Within HSE06 hybrid DFT, K on Zn's site in wurtzite ZnO in P63mc (charge 0, spin 1/2, about Cs symmetry, nucleus: Zn with 4 O at 1.95 to 1.98 Å, 3.32 Å from the atom with the most spin) is found to have a ⁶⁷Zn quadrupolar coupling constant CQ of -3.59 MHz, an electric field gradient asymmetry parameter of 0.43, a spin-up minus spin-down electron count in the atom's Voronoi cell of -0.002 electrons, a local s-channel spin population (PAW-sphere projection) of -0.001 electrons and a site-projected net spin of p character (PAW sphere) of -0.001 electrons.